Mo(cyclo[CCHCHCHCHCH])(C₆H₆)* on the Mo(321) surface by r²SCAN+rVV10//rev-vdW-DF2 (remark: the same calculation in rev-vdW-DF2 missed its lab check) → E_form (ref. Mo(s), CH₄(g), H₂(g)) 10.19 eV
CH₃C(C)CHC(C)CH₃ adsorbed on the Ru(0001) surface by r²SCAN+rVV10//rev-vdW-DF2 (remark: the same calculation in rev-vdW-DF2 missed its lab check) → E_f (vs. CH₄(g), H₂(g)) 5.23 eV
an O vacancy in amorphous InGaZnO4 of low density (4.75 g/cm³), mean over sites, Fermi level at the conduction band minimum, against ½O2 by r2SCAN (remark: a learned potential made the glass; not checked against measurements) → formation energy in charge state +2 3.89 eV, formation energy in charge state 0 3.45 eV
NH adsorbed on the Rh(111) surface by RPBE//rev-vdW-DF2 (remark: the same calculation in rev-vdW-DF2 missed its lab check) → E_f (vs. NH₃(g), H₂(g)) 0.26 eV